First-principles data

According to ωB97M-V//ωB97X-D3(BJ), the gas-phase dissociation Sc(MeCp)3⁺ → Sc(MeCp)2⁺ + MeCp (remark: not checked against measurements) has a reaction energy for dissociation at 0 K of 1.37 eV.
At the ωB97M-V//ωB97X-D3(BJ) level, the gas-phase dissociation CoOI⁻ → CoO⁻ + I (remark: not checked against measurements; a ground state's spin is unsure) shows a reaction energy for dissociation at 0 K of 4.13 eV.
According to ωB97M-V//ωB97X-D3(BJ), the unimolecular gas-phase decomposition of the rearranged WBr6 monocation to WBr5⁺ + Br (remark: not checked against measurements) has a reaction energy for dissociation at 0 K of 0.99 eV.
At the ωB97M-V//ωB97X-D3(BJ) level, cleavage of free InCl2(PH3)⁺ into InCl(PH3) and Cl with the charge retained on the Cl fragment (remark: not checked against measurements) shows a reaction energy for dissociation at 0 K of 8.13 eV.
According to ωB97M-V//ωB97X-D3(BJ), the gas-phase dissociation HfEt(NMe2)2⁻ → HfEt(NMe2) + NMe2⁻ (remark: not checked against measurements; the spin-orbit correction may lower a closed shell slightly too much; more diffuse functions might bind the anion more) has a reaction energy for dissociation at 0 K of 3.48 eV.
According to ωB97M-V//ωB97X-D3(BJ), the gas-phase dissociation HNMe2⁺ → NHMe + CH3⁺ (parent molecule: dimethylamine) (remark: not checked against measurements) has a reaction energy for dissociation at 0 K of 4.98 eV.
At the ωB97M-V//ωB97X-D3(BJ) level, the gas-phase dissociation ZrO⁻ → Zr + O⁻ (remark: not checked against measurements; an atom's spin-orbit lowering may be too small) shows a reaction energy for dissociation at 0 K of 7.25 eV.
At the ωB97M-V//ωB97X-D3(BJ) level, loss of F⁻ from gaseous CF2BrCF2Br⁻ to give CF2BrCFBr (parent molecule: 1,2-dibromotetrafluoroethane) (remark: not checked against measurements) shows a reaction energy for dissociation at 0 K of 2.81 eV.
According to ωB97M-V//ωB97X-D3(BJ), RhCl(OH)⁻ formation by gas-phase elimination of atomic Cl from RhCl2(OH)⁻ (remark: not checked against measurements) has a reaction energy for dissociation at 0 K of 3.33 eV.
At the ωB97M-V//ωB97X-D3(BJ) level, the gas-phase dissociation SnMe3Ph⁻ → SnMe2Ph + CH3⁻ (remark: not checked against measurements; the ion is at best metastable) shows a reaction energy for dissociation at 0 K of 2.31 eV.
According to ωB97M-V//ωB97X-D3(BJ), the gas-phase dissociation SnH2(iPr)⁺ → SnH(iPr)⁺ + H (remark: not checked against measurements) has a reaction energy for dissociation at 0 K of 2.73 eV.
At the ωB97M-V//ωB97X-D3(BJ) level, the gas-phase dissociation CaCl⁻ → Ca + Cl⁻ (remark: not checked against measurements) shows a reaction energy for dissociation at 0 K of 1.70 eV.
According to ωB97M-V//ωB97X-D3(BJ), MoO2F⁻ formation by gas-phase elimination of atomic F from MoO2F2⁻ (remark: not checked against measurements) has a reaction energy for dissociation at 0 K of 5.41 eV.
According to ωB97M-V//ωB97X-D3(BJ), the gas-phase dissociation GaH2(NHtBu)⁻ → GaH(NHtBu) + H⁻ (remark: not checked against measurements; the ion is at best metastable) has a reaction energy for dissociation at 0 K of 2.61 eV.
According to ωB97M-V//ωB97X-D3(BJ), the gas-phase dissociation V(NH2)3⁻ → V(NH2)2 + NH2⁻ (remark: not checked against measurements) has a reaction energy for dissociation at 0 K of 3.24 eV.
According to ωB97M-V//ωB97X-D3(BJ), CHFCN⁺ formation from gaseous CHF2CN⁺ by neutral loss of F (parent molecule: difluoroacetonitrile) (remark: not checked against measurements) has a reaction energy for dissociation at 0 K of 1.34 eV.
At the ωB97M-V//ωB97X-D3(BJ) level, the gas-phase dissociation Hf(vinyl)Cl3⁻ → HfCl3⁻ + C2H3 (remark: not checked against measurements) shows a reaction energy for dissociation at 0 K of 3.34 eV.
At the ωB97M-V//ωB97X-D3(BJ) level, the gas-phase dissociation MoCl3(OiPr)⁺ → MoCl3⁺ + OiPr (remark: not checked against measurements) shows a reaction energy for dissociation at 0 K of 4.46 eV.
According to ωB97M-V//ωB97X-D3(BJ), the gas-phase dissociation Hf(tBu)Cl3⁻ → Hf(tBu)Cl2⁻ + Cl (remark: not checked against measurements) has a reaction energy for dissociation at 0 K of 5.25 eV.
At the ωB97M-V//ωB97X-D3(BJ) level, the gas-phase dissociation Pt(MeCp)Me⁻ (rearranged) → PtMe⁻ + MeCp (remark: not checked against measurements) shows a reaction energy for dissociation at 0 K of 2.58 eV.
At the ωB97M-V//ωB97X-D3(BJ) level, the gas-phase dissociation SeF3⁻ → SeF2⁻ + F (remark: not checked against measurements) shows a reaction energy for dissociation at 0 K of 3.75 eV.
According to ωB97M-V//ωB97X-D3(BJ), the gas-phase dissociation CH2FCH2F⁻ (in loosely held pieces) → CH2F⁻ + CH2F (parent molecule: 1,2-difluoroethane) (remark: not checked against measurements; the ion is at best metastable; a dipole-bound anion wouldn't show in this basis) has a reaction energy for dissociation at 0 K of 2.97 eV.
At the ωB97M-V//ωB97X-D3(BJ) level, the gas-phase dissociation GeCl3(OSiMe3)⁺ → GeCl3⁺ + OSiMe3 (remark: not checked against measurements) shows a reaction energy for dissociation at 0 K of 3.43 eV.
At the ωB97M-V//ωB97X-D3(BJ) level, the gas-phase dissociation TaCl4(NHtBu)⁻ → TaCl4 + NHtBu⁻ (remark: not checked against measurements) shows a reaction energy for dissociation at 0 K of 4.95 eV.
According to ωB97M-V//ωB97X-D3(BJ), the gas-phase dissociation InH2(iPr)⁺ → InH2 + iPr⁺ (remark: not checked against measurements) has a reaction energy for dissociation at 0 K of 1.75 eV.
According to ωB97M-V//ωB97X-D3(BJ), the gas-phase dissociation IrMeF⁻ (rearranged) → IrF + CH3⁻ (remark: not checked against measurements; includes a large, rough spin-orbit shift; unsure, as CCSD(T) disagrees; a ground state's spin is unsure) has a reaction energy for dissociation at 0 K of 4.76 eV.
According to ωB97M-V//ωB97X-D3(BJ), the gas-phase dissociation SeH(vinyl)⁻ → SeH + C2H3⁻ (remark: not checked against measurements; the ion is at best metastable) has a reaction energy for dissociation at 0 K of 1.56 eV.
At the ωB97M-V//ωB97X-D3(BJ) level, the gas-phase dissociation GeMe2F⁺ → GeMe2⁺ + F (remark: not checked against measurements) shows a reaction energy for dissociation at 0 K of 5.15 eV.
According to ωB97M-V//ωB97X-D3(BJ), the gas-phase dissociation ZnMe(NMe2)⁻ → Zn(NMe2) + CH3⁻ (remark: not checked against measurements; the ion is at best metastable) has a reaction energy for dissociation at 0 K of 2.90 eV.
At the ωB97M-V//ωB97X-D3(BJ) level, the gas-phase fragmentation reaction [CoO(OH)]⁺ → [OH]⁺ + CoO (remark: not checked against measurements; a ground state's spin is unsure; spin-contaminated) shows a reaction energy for dissociation at 0 K of 6.34 eV.
At the ωB97M-V//ωB97X-D3(BJ) level, the gas-phase dissociation Ir(CO)⁻ → Ir⁻ + CO (remark: not checked against measurements; unsure, as CCSD(T) disagrees; includes a large, rough spin-orbit shift) shows a reaction energy for dissociation at 0 K of 1.98 eV.
At the ωB97M-V//ωB97X-D3(BJ) level, the gas-phase dissociation IrCp(PMe3)⁺ → IrCp⁺ + PMe3 (remark: not checked against measurements) shows a reaction energy for dissociation at 0 K of 3.50 eV.